Simulation summary

With GGA-PBEsol, we obtain for SrAlB2O6 (space group R-3) (at 4 GPa) a calculated band gap of 0.0 eV.
Calculations on ordered Sn0.5Si0.5N (space group Ima2) (at 10 GPa) with HSE yield a calculated band gap of 0.6 eV.
Calculations on TiSiC2 (space group R3m) (R3m order with 25% unlike pairs) with rSCAN yield a calculated band gap of 1.3 eV.
Calculations on BaSr2CaS4 (space group Cmmm) (-3% biaxial strain in the (001) plane) with HSE yield a calculated band gap of 3.1 eV.